Simulation summary

Formula; Symmetry; System; Functional; Remark; Result
OH-terminated amorphous SiO2 (4.1 OH nm⁻²); -; inhibitor layer of CF3C2H4SH (bound by CF3C2H4SH + OH* → C3H4SF3* + H2O), supercell area 1.45 nm², surface density 0.7 molecules per nm²; r2SCAN+rVV10; "one patch of a glass that a learned potential made; the slab has a lower form; this layer may not form"; "van der Waals footprint of the molecules as a fraction of the surface area 0.22; largest gap diameter 9.3 Å; mean molecular height above the surface, measured to the topmost atom 1.8 Å"
3C-SiC; F-43m; interstitial P; DD-RSH-CAM; -; "nearest-neighbour P–C distance, charge state +5 1.75 Å; nearest-neighbour P–C distance, charge state +2 1.75 Å; nearest-neighbour P–C distance, charge state +1 1.74 Å; nearest-neighbour P–C distance, charge state 0 1.74 Å; nearest-neighbour P–C distance, charge state -1 1.77 Å"
bare CoSi2(111) slab whose topmost trilayer is Si–Co–Si; -; "surface Si atom (bonded to 3 Co and Si, and to Cl and Ti of the adsorbate; level with the adsorbate-free surface's top heavy atom) beside reacted TiCl4 (split into Cl3Ti (on Co and Si) and Cl (on Co and Si)), surface coverage 0.91 nm⁻²"; r2SCAN ΔSCF on r2SCAN+rVV10 geometries; "its lab check passed, but had no case like this; other products may be lower"; "Si 2p3/2 binding energy (referenced to the Fermi level, calibrated to one measured line) 99.61 eV; Si 2p3/2 binding energy shift relative to the substrate peak 0.22 eV; initial-state term of ΔEB(Si 2p3/2) relative to the substrate line 0.26 eV; final-state component of the Si 2p3/2 CLS (referenced to the substrate line) -0.04 eV"
Cu(111) (fcc)/IrAl(110) (CsCl-type) contact; -; lower crystal first, 12:5 ratio of surface cells, max. strain 1.7%, 5° between close-packed directions of adjacent crystals; PBEsol + Landauer transport; "the same calculation in r2SCAN missed its lab check on sharp joins of pure metals; an idealized interface"; "resistance-area product 4.75 fΩ m²; mean electron reflection probability for incidence from the lower Cu 86.8 %; mean electron reflection probability for incidence from the upper IrAl 53.9 %; Landauer conductance per unit area 0.1481 ×10¹⁵ S/m²"
the reaction SiH2Cl2* → SiHCl2* + H* on Co/Si-terminated CoSi(100) precovered with 8.5 Cl per nm²; -; 1.17 nm² cell; rev-vdW-DF2; "this method missed its lab check on clean surfaces' barriers; the surface itself rearranges; getting through the layer probably has a higher barrier; the top lies below the separated reactants or products"; transition-state energy relative to the gas-phase reactant 0.54 eV
the Σ3 (111)[1-10] symmetric tilt grain boundary in fcc Cu; -; -; RPBE; "the same calculation in r2SCAN missed its lab check; sensitive to the k-points"; grain boundary energy per unit area 0.019 J/m²
one Co atom on a free-standing trigonal-prismatic (1H) WS2 monolayer with two adjacent S top-bottom pairs missing; -; -; RPBE on r2SCAN+rVV10 geometries; "not checked against measurements; assumes that the spin changes freely"; cross-layer diffusion barrier starting at the landing site 1.86 eV
polar orthorhombic (Pca21) ZrO2 with Nd on 6.25% of the cation sites and compensating vacancies on 1.56% of the O sites; -; (111) film at 0% biaxial strain, one quasi-random Zr30Nd2O63 cell; DFT (PBEsol); not checked against measurements; "lattice parameter a 5.274 Å; unit-cell parameter b 5.076 Å; unit-cell edge c 5.115 Å"
amorphous In-Ga-Zn oxide (In:Ga:Zn = 4:1:1); -; "O atom (bonded to 3 In and 1 Zn; 3.90 Å from the defect) at interstitial H (charge -1; as a hydroxyl; nearest metals In at 2.3 Å, Zn at 2.4 Å, In at 2.6 Å, In at 2.7 Å and In at 3.4 Å)"; HSE06 on r2SCAN geometries; "such values missed their lab check; a learned potential made the glass; it may ionize in a larger cell; metals trap two of the electrons, and in HSE06 such forms are almost never as stable as charge +1; includes a lasting rearrangement of the glass"; ¹⁷O C_Q 2.30 MHz
amorphous oxide of In and Ga in the atomic ratio 1:5; -; "Ga atom (bonded to 4 O; 2.52 Å from the defect) at interstitial H (charge -1; as a hydroxyl; nearest metals Ga at 2.5 Å, Ga at 2.5 Å, Ga at 2.7 Å, Ga at 3.0 Å and Ga at 3.1 Å)"; HSE06 on r2SCAN geometries; "such values missed their lab check; a learned potential made the glass; metals trap two of the electrons, and in HSE06 such forms are almost never as stable as charge +1; includes a lasting rearrangement of the glass"; ⁷¹Ga quadrupolar coupling constant C_Q -13.6 MHz
hydroxylated bixbyite-type In2O3(111) (3.4 bridging OH nm⁻²); -; "band of the In-O stretch of OH bonded to Hf and In (mixed with the skeletal bend at Hf bonded to three Cl and two O; skeletal bend at OH bonded to three In; one mode per cell) at the reacting site after the step O-H* + HfCl4 → O-HfCl3* + HCl, 1.8 nm² per periodic cell"; r2SCAN+rVV10; "the product may have lower forms; less sure, as it couples to atoms that were held"; band composition (share of the assigned motion) 24 %
a-SiO2-coated a-InGaZnO4 (model structure 2); -; "Ga atom (bonded to 4 O at 1.82 to 1.87 Å; 2.3 Å from the defect's centre; 3.5 Å into the amorphous InGaZnO4 from the interface) at interstitial H (charge +1; 5.0 Å into the amorphous InGaZnO4 from the interface) in a stack"; HSE06 ΔSCF; "atoms' shifts narrowly missed their lab check; one small model of the interface; includes a wider rearrangement of the stack"; Ga 2p core-level shift relative to the same atom in the defect-free structure 0.49 eV